Computed values

[PBEsol] uranium iridium silicide (UIrSi3) [I4mm], (1 0 0)-oriented surface, 4.1 Å thick film: E_surf = 1.6 J m⁻²